Computed values

| formula | space group | theory | ΔHf [eV per atom] |
|---|---|---|---|
| Ir₄Fe₃ | I4/mmm, no. 139 | r²SCAN | -0.04 |
| Hf3Zn4Al2 | C2/m | r²SCAN | -0.38 |
| Cu₂CaBaP₂ | P3̄m1, no. 164 | r²SCAN | -0.94 |
| Rb₂POF₅ | I4mm, no. 107 | r²SCAN | -2.85 |
| HgSr₃Br₈ | R3̄m, no. 166 | r2SCAN+rVV10 | -1.88 |
| AuScGe | Pnma, no. 62 | r²SCAN | -0.76 |
| Ga₄MnSc | Pmma, no. 51 | r²SCAN | -0.38 |
| RbCeIn2I6 | R3 | r2SCAN+U | -1.23 |
| Al₄Au₄Ca | P4₂/nmc, no. 137 | r²SCAN | -0.53 |
| TiCu₂Li₂Te₄ | C2/m, no. 12 | r2SCAN+rVV10 | -0.63 |
| Ru₃Zr₃Ge₂Si | P6̄2m, no. 189 | r²SCAN | -0.93 |
| TbNdH₂I₄ | P6̄m2, no. 187 | r2SCAN+rVV10 | -1.43 |
| Sn₄Ni₁₅Nb | P4/mmm, no. 123 | r²SCAN | -0.17 |
| MgNiFe4O8 | R3m | r2SCAN+U | -1.82 |
| Zr₂S₃ | R3̄, no. 148 | r²SCAN | -1.82 |
| Hg₂K₂Te₂Se | C2/m, no. 12 | r2SCAN+rVV10 | -0.69 |
| In₂Pt₆B | Fm3̄m, no. 225 | r²SCAN | -0.46 |
| In₃MgY₃Te₈ | R3̄m, no. 166 | r2SCAN+rVV10 | -1.01 |
| ZrMgSc₂O | P4/mmm, no. 123 | r²SCAN | -1.25 |
| Mn₂Pr₄As₅ | P3̄m1, no. 164 | r²SCAN | -1.41 |
| Cu2MnAsO6 | P1 | r2SCAN+U | -1.25 |
| CrNbTi | Imma, no. 74 | r²SCAN | 0.20 |
| U₂MgCs₂S₆ | C2/m, no. 12 | r2SCAN+rVV10 | -1.72 |
| CsIr2As2 | I4/mmm | r²SCAN | -0.57 |